wurtzite Al0.75Sc0.25N with 50% Ga on the cation sublattice, unstressed, disorder represented by a single Ga24Sc12Al12N48 quasirandom cell; r²SCAN+rVV10; static dielectric constant perpendicular to c at fixed strain: 9.93; static dielectric constant along c at fixed strain: 12.20
the reaction Ru(EtCp)(dmpd)* → Ru(cyclo[C(CHCH3)CHCHCHCH])(dmpd)* + H* on Ru(0001) precovered with 3.8 NH per nm², 1.59 nm² cell, dmpd: 2,4-dimethylpentadienyl; rev-vdW-DF2 (remark: this method missed its lab check on clean surfaces' barriers); activation energy (E_a) relative to the adsorbed reactant state: 0.59 eV; difference in gas-referenced transition-state energy between the covered and clean surfaces (covered − clean): 0.87 eV
a free-standing (111) film of 5 cation layers cut from cubic P-43m HfO2, at -4.5% biaxial strain, bare, held to its symmetry; PBEsol on r²SCAN+rVV10 geometries (remark: not checked against measurements; keeps its phase only while its symmetry is held); surface energy (mean of both faces, relative to the equally strained crystal): 0.8 J/m²; total energy referenced to the zero-strain bulk monoclinic phase (space group P21/c): 447.0 meV per cation; vacuum level offset ΔE_vac (positive polar face minus negative polar face): 0.33 eV
Re_W in free-standing monolayer WSi2N4; r²SCAN+rVV10 + SOC (remark: depends on the cell's size; such values missed their lab check); (+1/0) donor level above the valence band: 1.62 eV; (+1/0) donor level below the conduction band: 0.61 eV; ε(+1/0) − E_vac: -3.60 eV
wurtzite Al0.67Sc0.33N(0001) thin-film capacitor with its top and bottom Au(111) electrodes shorted together, 8 cation planes thick, ordered alloy with zigzag chains of the rarer cation, fcc Au strained to fit the film, abrupt single-domain model, at the interface that the polarization points toward; r²SCAN+rVV10 (remark: not checked against measurements; an electrode reconstructed); d_int (last cation plane of the film to first plane of the electrode): 2.54 Å; corrugation of the electrode plane nearest the film: 0.17 Å; net charge of the nearer electrode half by Bader partitioning, normalised to interface area: -4.65 e/nm²; average Bader charge per N atom in the film's outermost N layer: -2.22 e; greatest out-of-plane protrusion of the film's N atoms past its interfacial cation layer: -0.48 Å
Sr2Pd (Pnma), r2SCAN-optimized geometry with lattice parameters b < a < c; r²SCAN + SOC + Boltzmann transport with a constant mean free path (remark: the same calculation in r2SCAN missed its lab check); n_H(295 K) from the magnitude of the mean Hall coefficient: 0.632 ×10²² cm⁻³; Hall mobility at 295 K normalized to a 1 nm mean free path: 2.30 cm²/(V s)
gas-phase dissociative ionization e⁻ + Al(allyl)Me2 → Al(allyl)Me + CH3⁺ + 2 e⁻; ωB97M-V//ωB97X-D3(BJ) (remark: not checked against measurements); thermodynamic threshold (T = 0 K): 13.25 eV
HCl(aq) + Sc(OH)2(OScF(OH)(H2O))(H2O)(aq) → ScFCl(OH)(H2O)(aq) + Sc(OH)3(H2O)(aq), 1 M in pure H2O, no dissociation, no explicit solvent waters; PBE0-D3(BJ)/SMD//B3LYP-D4 (remark: checked against only a few measurements); Gibbs free energy of reaction at 25 °C: -24.7 kJ mol⁻¹
clean (111) surface of copper, surface Cu atom (bonded to 9 Cu, and to I of the adsorbate; 0.2 Å below the adsorbate-free surface's top heavy atom) beside intact adsorbed IF5, coverage = 1.14/nm2; r²SCAN+rVV10 (remark: partly dissociated, with a bond stretched by over 18%); shortest Cu–Cu bond length: 2.35 Å; longest Cu–Cu bond length: 2.64 Å; Cu–I bond length to the adsorbate: 2.46 Å
c-silicon, Ni substitutional (NiSi), charge -1, spin 1/2, about Cs symmetry, nucleus: Si with 4 Si at 2.36 to 2.39 Å, 3.86 Å from the atom with the most spin, mean of 2 alike; HSE06 (remark: not the lowest state that a search found; the ground state is unsure; the isotropic part lacks core polarization); Fermi-contact hyperfine coupling a for silicon-29: 7.22 MHz; A_dip(²⁹Si) (A∥ = A_iso + 2A_dip): 0.91 MHz
bare W(100) slab, one impact of a neutral 15 eV He atom, θ = 0° from the surface normal, impact parameters b_1 = 1.46 Å and b_2 = 1.59 Å (both top-layer W), T_slab = 0 K, depth = 0 at the topmost host atom, negative above; r²SCAN molecular dynamics (remark: one trajectory, not a mean); increase in potential energy at t = 17.8 fs: 13.25 eV; increase in potential energy at t = 18.4 fs: 12.63 eV; increase in potential energy at t = 37 fs: 8.36 eV; increase in potential energy at t = 56.4 fs: 9.08 eV; increase in potential energy at t = 70.9 fs: 5.31 eV; increase in potential energy at t = 84.9 fs: 4.69 eV
Al3Sc (scandium trialuminide) (Pm-3m), Si atom occupying a Sc lattice site (SiSc); LAK + defect scattering theory (remark: not checked against measurements); dρ_0/dc (c → 0): 10.9 μΩ cm per at.%
layered hexagonal (held flat) AlN with Y on 33.3% of the cation sites, stress-free, one quasi-random Al32Y16N48 cell; r²SCAN+rVV10 (remark: not checked against measurements); a-axis lattice constant: 3.520 Å; c: 4.554 Å
Ta2AlC (P63/mmc), Ru migration by the vacancy mechanism, on Al's site, paired with a vacancy of Al; RPBE on r²SCAN geometries (remark: not checked against measurements; the host rearranges differently round the pair and the lone vacancy); solute–vacancy binding energy (positive = attractive): -0.06 eV
YAl3N4 (Cm), Co atom occupying an Y lattice site (CoY), alloy with ordered site occupancies; r²SCAN with HSE06 band edges (remark: such peaks were too low in GaN; this method missed its lab check on levels); luminescence band maximum for radiative capture of a hole by the defect with charge -1: 1.83 eV
hydrogen interstitial defect in amorphous In-Ga-Zn oxide of metal composition In:Ga:Zn = 2:1:1, 3-site average, 1 In and 2 Zn neighboring the hydroxyl O, E_F = E_C, ½H2 reference; HSE06 (remark: a learned potential made the glass; not checked against measurements); E^f (q = +1): -0.89 eV